First-principles data

| formula | case | method | result |
|---|---|---|---|
| earliest intermediate in F⁻ cleavage of Zr–O in the ZrO2 model cluster Zr(OH)F2–OZr(OH)3 (aqueous) | 3 further explicit waters, etchant at 1 mol/L, a path on which the metal first binds the new group; at this point: with the bond whole and a new group other than water on the metal | B3LYP-D4/C-PCM | Zr-O distance (bond to the leaving group) 2.005 Å |
| transition state 2 of the aqueous-phase Zr(OH)3-OZr(OH)3 + HF reaction (Zr–O scission, cluster model of ZrO2) | 4 further explicit waters, etchant at 1 mol/L, a path on which the metal first binds the new group; at this point: 2 H transfers | B3LYP-D4/C-PCM | Zr-O distance (bond to the leaving group) 2.096 Å; magnitude of the imaginary frequency 588 cm-1 |